Computed values

SiO2/Si(110), Si atom (bonded to 4 Si at 2.34 to 2.37 Å; 3.8 Å from the defect's centre; 6.5 Å into the Si from the other interface) at a Si vacancy (charge 0; 8.6 Å into the Si from the interface) in a stack
functional: r²SCAN ΔSCF on HSE06 geometries
remark: atoms' shifts narrowly missed their lab check; one small model of the interface; the frozen core made Si's shifts 12% too large in test molecules
Si 2p core-level shift (CLS) referenced to the same atom in the defect-free cell: -0.10 eV

Si3N4/GaN system (polar GaN orientations), Si atom (bonded to 3 N at 1.75 to 1.85 Å and 2 Si at 2.28 to 2.47 Å; 1.3 Å from the defect's centre; 4.7 Å into the amorphous Si3N4 from the interface at the N face (000-1) of GaN) at an N vacancy (charge -1; 5.3 Å into the amorphous Si3N4 from the interface at the N face (000-1) of GaN) in a stack
functional: HSE06 ΔSCF
remark: atoms' shifts narrowly missed their lab check; one small model of the interface; the frozen core made Si's shifts 12% too large in test molecules
Si 2p binding energy shift relative to the average inside the defect-free amorphous Si3N4: -1.92 eV

zincblende InP, beryllium–silicon defect pair (Be_In–Si_In), charge 0, atom: Si with 4 P at 2.30 to 2.31 Å, part of the defect
functional: PBEsol ΔSCF on r²SCAN geometries
remark: such values missed their lab check; one k-point can split like atoms by about 0.3 eV; the frozen core may make Si's shifts 10 to 20% too large
Si 2p XPS chemical shift vs. Si on the In site (q = +1): -0.26 eV

HfO2/SiO2 on Si0.75Ge0.25(001) strained to Si, Si atom (bonded to 1 H at 1.48 Å, 2 Si at 2.32 to 2.33 Å and 1 Ge at 2.38 Å; bonded to the added H; 1.6 Å into the Si0.75Ge0.25 from the Si0.75Ge0.25/SiO2 interface at the channel's upper face) at a Si vacancy with added 2 H (charge -1; spin moment 1 μB; 2.5 Å into the Si0.75Ge0.25 from the Si0.75Ge0.25/SiO2 interface at the channel's upper face) in a stack
functional: r²SCAN ΔSCF on HSE06 geometries
remark: atoms' shifts narrowly missed their lab check; one small model of the interface; the alloy is an ordered stand-in; the mean of any spin-split line; the frozen core made Si's shifts 12% too large in test molecules
Si 2p binding energy shift referenced to the average in the interior of defect-free Si0.75Ge0.25: -0.40 eV

Si3N4/Al0.25Ga0.75N system (polar Al0.25Ga0.75N orientations), Si atom (bonded to 2 N at 1.81 to 1.84 Å and 2 Si at 2.25 to 2.31 Å; 1.1 Å from the defect's centre; 3.7 Å into the amorphous Si3N4 from the interface at the N face (000-1) of Al0.25Ga0.75N) at an N vacancy (charge 0; spin moment 1 μB; 3.7 Å into the amorphous Si3N4 from the interface at the N face (000-1) of Al0.25Ga0.75N) in a stack
functional: HSE06 ΔSCF
remark: atoms' shifts narrowly missed their lab check; one small model of the interface; the mean of any spin-split line; the carrier is trapped on other atoms nearby; the frozen core made Si's shifts 12% too large in test molecules
Si 2p core-level shift (CLS) referenced to the same atom in the defect-free cell: -1.47 eV

4H-SiC(11-20) with an overlayer of SiO2, Si atom (bonded to 4 C at 1.87 to 1.93 Å; 3.0 Å from the defect's centre; 3.8 Å into the 4H-SiC from the interface) at a Si vacancy (charge +1; spin moment 1 μB; 2.2 Å into the 4H-SiC from the interface) in a stack
functional: HSE06 ΔSCF
remark: atoms' shifts narrowly missed their lab check; one small model of the interface; the mean of any spin-split line; includes a wider rearrangement of the stack; atoms move off their sites; the frozen core made Si's shifts 12% too large in test molecules
Si 2p XPS chemical shift from the mean binding energy in the defect-free 4H-SiC interior: 0.48 eV

diamond cubic Si (Fd-3m), B on Si's site next to Ga on Si's site, charge 0, atom: Si with 3 Si at 2.34 to 2.37 Å and 1 Ga at 2.41 Å, 2.4 Å from the defect
functional: r²SCAN ΔSCF
remark: such values missed their lab check; the ground state's spin is unsure; HSE06 may give another structure; one k-point can split like atoms by about 0.3 eV; the frozen core may make Si's shifts 10 to 20% too large; less sure, as charge may have moved towards the hole
ΔEB(Si 2p) relative to the perfect crystal: -0.54 eV
final-state relaxation contribution to the Si 2p BE shift from the perfect-lattice value: -0.07 eV

Si4O5N2/Si(001), Si atom (bonded to 1 H at 1.50 Å and 3 Si at 2.36 to 2.43 Å; bonded to the added H; 0.8 Å into the Si from the interface) at an O vacancy with added H (charge +1; 0.1 Å into the Si from the interface) in a stack
functional: r²SCAN ΔSCF on HSE06 geometries
remark: atoms' shifts narrowly missed their lab check; one small model of the interface; the frozen core made Si's shifts 12% too large in test molecules
silicon 2p core-electron binding energy relative to its average inside the Si with the defect absent: 0.73 eV

orthorhombic Hf0.5Zr0.5O2(100)/amorphous SiO2 stack, Si atom (bonded to 3 O at 1.62 to 1.63 Å and 1 Si at 2.40 Å; 1.2 Å from the defect's centre; 2.9 Å into the amorphous SiO2 from the interface) at an O vacancy (charge 0; 1.9 Å into the amorphous SiO2 from the interface) in a stack
functional: PBEsol ΔSCF on HSE06 geometries
remark: atoms' shifts narrowly missed their lab check; one small model of the interface; the alloy is an ordered stand-in; the frozen core made Si's shifts 12% too large in test molecules
Si 2p core-level shift (CLS) referenced to the same atom in the defect-free cell: -0.47 eV
initial-state component of the Si 2p CLS vs. the same atom in the defect-free cell: 0.05 eV
final-state contribution to the Si 2p core-level shift relative to the same atom without the defect: -0.52 eV

HfO2 on Si(001), Si atom (bonded to 1 O at 1.62 Å, 1 N at 1.84 Å and 2 Si at 2.41 to 2.44 Å; bonded to the added N; 0.8 Å into the Si from the interface) at a Si dangling bond (backed by three Si) with N in place of the Si (charge 0; 1.2 Å into the Si from the interface) in a stack
functional: r²SCAN ΔSCF on HSE06 geometries
remark: atoms' shifts narrowly missed their lab check; one small model of the interface; the frozen core made Si's shifts 12% too large in test molecules
Si 2p core-level shift (CLS) referenced to the same atom in the defect-free cell: 0.64 eV

HfO2/SiO2 (IL)/Si(001), Si atom (bonded to 4 O at 1.60 to 1.63 Å; bonded to the added O; 1.7 Å into the amorphous SiO2 from the SiO2/HfO2 interface nearest the channel's upper face) at interstitial O (charge -2; 3.1 Å into the amorphous SiO2 from the SiO2/HfO2 interface nearest the channel's upper face) in a stack
functional: HSE06 ΔSCF
remark: atoms' shifts narrowly missed their lab check; one small model of the interface; includes a wider rearrangement of the stack; atoms move off their sites; the frozen core made Si's shifts 12% too large in test molecules; includes this model's interface dipole
silicon 2p core-electron binding energy relative to its average inside the Si with the defect absent: 2.76 eV

m-HfO2, silicon–tantalum defect pair (Si_Hf–Ta_Hf), charge +1, atom: Si with 4 O at 1.64 to 1.72 Å, part of the defect
functional: PBEsol ΔSCF on r²SCAN geometries
remark: such values missed their lab check; the frozen core may make Si's shifts 10 to 20% too large
Si 2p XPS chemical shift vs. Si on the Hf site (q = 0): 0.13 eV

SiO2/Si0.5Ge0.5(001) system with the in-plane lattice parameter fixed to that of Si, Si atom (bonded to 1 H at 1.46 Å and 3 O at 1.63 to 1.65 Å; bonded to the added H; 2.0 Å into the amorphous SiO2 from the interface) at interstitial H (charge -1; 2.0 Å into the amorphous SiO2 from the interface) in a stack
functional: PBEsol ΔSCF on HSE06 geometries
remark: atoms' shifts narrowly missed their lab check; one small model of the interface; the alloy is an ordered stand-in; the frozen core made Si's shifts 12% too large in test molecules; includes this model's interface dipole
Si 2p binding energy shift referenced to the average in the interior of defect-free Si0.5Ge0.5: 2.47 eV
Si 2p initial-state shift with respect to the average binding energy in the interior of the Si0.5Ge0.5 without the defect: 0.81 eV
core-hole relaxation part of the Si 2p chemical shift with respect to the mean line inside the defect-free Si0.5Ge0.5: 1.66 eV

4H-CSi (No. 186), silicon–silicon defect pair (Si_C–Si_C), 4H polytype, charge +2, on the C site with 4 Si at 1.88 to 1.90 Å, atom: Si with 5 Si at 2.18 to 2.55 Å, part of the defect
functional: PBEsol ΔSCF on r²SCAN geometries
remark: such values missed their lab check; the frozen core may make Si's shifts 10 to 20% too large
ΔEB(Si 2p) relative to the perfect-crystal Si site average: -0.84 eV

amorphous HfO2 film on amorphous SiO2, Si atom (bonded to 4 O at 1.58 to 1.77 Å; 2.4 Å from the defect's centre; 5.3 Å into the amorphous SiO2 from the other interface) at interstitial H (charge +1; 5.7 Å into the amorphous SiO2 from the interface) in a stack
functional: PBEsol ΔSCF on HSE06 geometries
remark: atoms' shifts narrowly missed their lab check; one small model of the interface; the frozen core made Si's shifts 12% too large in test molecules
Si 2p binding energy shift relative to the average inside the defect-free amorphous SiO2: 1.61 eV
Si 2p initial-state shift with respect to the average binding energy in the interior of the amorphous SiO2 without the defect: 1.64 eV
core-hole screening part of the silicon 2p XPS peak shift from the mean position inside the defect-free amorphous SiO2 layer: -0.03 eV

SiO2/Si0.75Ge0.25(001) system with the in-plane lattice parameter fixed to that of Si, Si atom (bonded to 3 Si at 2.34 to 2.44 Å; 2.1 Å from the defect's centre; 4.9 Å into the Si0.75Ge0.25 from the interface) at a Ge vacancy (charge -2; 6.3 Å into the Si0.75Ge0.25 from the interface) in a stack
functional: PBEsol ΔSCF on HSE06 geometries
remark: atoms' shifts narrowly missed their lab check; one small model of the interface; the alloy is an ordered stand-in; the frozen core made Si's shifts 12% too large in test molecules; not converged with the cell's size
Si 2p binding energy shift referenced to the average in the interior of defect-free Si0.75Ge0.25: -0.94 eV
Si 2p initial-state shift with respect to the average binding energy in the interior of the Si0.75Ge0.25 without the defect: -0.72 eV

wurtzite AlN (P63mc), B on Al's site next to Si on Al's site, charge -1, atom: Si with 4 N at 1.68 to 1.80 Å, part of the defect
functional: r²SCAN ΔSCF
remark: such values missed their lab check; the frozen core may make Si's shifts 10 to 20% too large
Si 2p XPS chemical shift vs. Si on the Al site (q = +1): -1.43 eV
Si 2p BE shift due to initial-state effects, relative to the Si-on-Al defect at q = +1: -1.44 eV
final-state contribution to the Si 2p core-level shift relative to Si on the Al site in charge state +1: 0.01 eV

SiO2/GaN system (polar GaN orientations), Si atom (bonded to 4 O at 1.58 to 1.66 Å; 4.4 Å from the defect's centre; 2.4 Å into the amorphous SiO2 from the interface at the N face (000-1) of GaN) at interstitial H (charge -1; 4.0 Å into the amorphous SiO2 from the interface at the N face (000-1) of GaN) in a stack
functional: r²SCAN ΔSCF on HSE06 geometries
remark: atoms' shifts narrowly missed their lab check; one small model of the interface; atoms move off their sites; the frozen core made Si's shifts 12% too large in test molecules; not converged with the cell's size
Si 2p binding energy shift relative to the average inside the defect-free amorphous SiO2: -1.36 eV

HfO4Zr (No. 7), silicon–tungsten defect pair (Si_Hf–W_Hf), polar orthorhombic phase, Hf and Zr in alternate (001) planes, charge +2, atom: Si with 4 O at 1.65 to 1.69 Å, part of the defect
functional: PBEsol ΔSCF on r²SCAN geometries
remark: such values missed their lab check; the frozen core may make Si's shifts 10 to 20% too large
Si 2p XPS chemical shift vs. Si on the Hf site (q = 0): 0.03 eV

Si3N4 with an overlayer of SiO2, Si atom (bonded to 3 N at 1.70 to 1.74 Å and 1 Br at 2.20 Å; bonded to the added Br; 2.0 Å into the amorphous Si3N4 from the interface) at a Si dangling bond (backed by three N) with added Br (charge 0; 2.6 Å into the amorphous Si3N4 from the interface) in a stack
functional: PBEsol ΔSCF on HSE06 geometries
remark: atoms' shifts narrowly missed their lab check; one small model of the interface; the frozen core made Si's shifts 12% too large in test molecules
Si 2p core-level shift (CLS) referenced to the same atom in the defect-free cell: 0.57 eV
initial-state component of the Si 2p CLS vs. the same atom in the defect-free cell: 0.79 eV
final-state contribution to the Si 2p core-level shift relative to the same atom without the defect: -0.22 eV

hexagonal La2O3 (No. 164), silicon–vacancy defect pair (Si_La–Vac_O), charge +3, on the O site with 6 La at 2.73 Å and the O site with 4 La at 2.37 to 2.45 Å, atom: Si with 4 O at 1.66 to 1.68 Å, part of the defect
functional: HSE06 ΔSCF on r²SCAN geometries
remark: such values missed their lab check; the frozen core may make Si's shifts 10 to 20% too large
Si 2p XPS chemical shift vs. Si on the La site (q = +1): 0.17 eV

HfO2/SiO2/Si0.5Ge0.5(001) (channel strained to Si), Si atom (bonded to 3 O at 1.61 to 1.66 Å and 1 Si at 2.50 Å; 1.2 Å from the defect's centre; 2.5 Å into the amorphous SiO2 from the Si0.5Ge0.5/SiO2 interface at the channel's upper face) at an O vacancy (charge 0; 2.3 Å into the amorphous SiO2 from the Si0.5Ge0.5/SiO2 interface at the channel's upper face) in a stack
functional: PBEsol ΔSCF on HSE06 geometries
remark: atoms' shifts narrowly missed their lab check; one small model of the interface; the alloy is an ordered stand-in; the frozen core made Si's shifts 12% too large in test molecules
Si 2p core-level shift (CLS) referenced to the same atom in the defect-free cell: -0.75 eV
initial-state component of the Si 2p CLS vs. the same atom in the defect-free cell: -0.12 eV
final-state contribution to the Si 2p core-level shift relative to the same atom without the defect: -0.63 eV

Si3N4/Si(001), Si atom (bonded to 4 N at 1.72 to 1.78 Å; 2.7 Å from the defect's centre; 3.8 Å into the amorphous Si3N4 from the interface) at an N vacancy (charge +1; 1.6 Å into the amorphous Si3N4 from the interface) in a stack
functional: r²SCAN ΔSCF on HSE06 geometries
remark: atoms' shifts narrowly missed their lab check; one small model of the interface; the frozen core made Si's shifts 12% too large in test molecules
Si 2p core-level shift (CLS) referenced to the same atom in the defect-free cell: 0.53 eV

zircon (O4SiZr), lanthanum–vacancy defect pair (La_Zr–Vac_O), charge -1, atom: Si with 3 O at 1.67 to 1.69 Å, 1.5 Å from the defect
functional: r²SCAN ΔSCF
remark: such values missed their lab check; the frozen core may make Si's shifts 10 to 20% too large
ΔEB(Si 2p) relative to the perfect crystal: -1.57 eV
initial-state term of ΔEB(Si 2p) (defective minus perfect crystal): -0.94 eV
final-state relaxation contribution to the Si 2p BE shift from the perfect-lattice value: -0.63 eV

amorphous Al2O3 on amorphous SiO2, Si atom (bonded to 4 O at 1.56 to 1.77 Å; 2.7 Å from the defect's centre; 1.2 Å into the amorphous SiO2 from the interface) at an O vacancy (charge +2; 2.9 Å into the amorphous SiO2 from the interface) in a stack
functional: r²SCAN ΔSCF on HSE06 geometries
remark: atoms' shifts narrowly missed their lab check; one small model of the interface; the frozen core made Si's shifts 12% too large in test molecules
Si 2p core-level shift (CLS) referenced to the same atom in the defect-free cell: 2.09 eV

Ru(0001)–amorphous SiO2–Ru(0001) junction with O added at an areal density of 1.1 nm⁻², added Si atom (bonded to 9 Ru at 2.48 to 2.82 Å; in the electrode's outer plane) at Si on Ru's site (in the electrode's outer plane) in a stack
functional: r²SCAN ΔSCF
remark: atoms' shifts narrowly missed their lab check; one small model of the interface; the shift's zero is unsure by a few tenths of an eV; the frozen core made Si's shifts 12% too large in test molecules
Si 2p core-level shift relative to the mean binding energy 3 to 5.5 Å from the metal in defect-free amorphous SiO2: -4.03 eV

cubic Y2O3 (Ia-3), Si on Y's site next to interstitial H, charge 0, on the Y site with 6 O at 2.28 Å, atom: Si with 1 H at 1.45 Å and 3 O at 1.68 Å, part of the defect
functional: PBEsol ΔSCF on r²SCAN geometries
remark: such values missed their lab check; the frozen core may make Si's shifts 10 to 20% too large
Si 2p XPS chemical shift vs. Si on the Y site (q = +1): -0.76 eV

α-Al2O3 (R-3c), Si on Al's site next to Zn on Al's site, charge 0, atom: Si with 6 O at 1.82 Å, part of the defect
functional: HSE06 ΔSCF on r²SCAN geometries
remark: such values missed their lab check; the frozen core may make Si's shifts 10 to 20% too large
Si 2p XPS chemical shift vs. Si on the Al site (q = +1): -0.62 eV

fully strained Si0.75Ge0.25 on Si(001), Si atom (bonded to 3 Si at 2.34 to 2.43 Å; 2.1 Å from the defect's centre; 7.6 Å into the Si0.75Ge0.25 from the other interface) at a Si vacancy (charge -2; 7.6 Å into the Si0.75Ge0.25 from the interface) in a stack
functional: HSE06 ΔSCF
remark: atoms' shifts narrowly missed their lab check; one small model of the interface; the frozen core made Si's shifts 12% too large in test molecules
Si 2p core-level shift (CLS) referenced to the same atom in the defect-free cell: -0.89 eV

fully strained Si0.5Ge0.5 on Si(001), Si atom (bonded to 4 Si at 2.34 to 2.35 Å; 2.6 Å from the defect's centre; 7.5 Å into the Si from the interface) at interstitial H (charge -1; 7.3 Å into the Si from the interface) in a stack
functional: r²SCAN ΔSCF on HSE06 geometries
remark: atoms' shifts narrowly missed their lab check; one small model of the interface; the frozen core made Si's shifts 12% too large in test molecules
Si 2p core-level shift (CLS) referenced to the same atom in the defect-free cell: -0.49 eV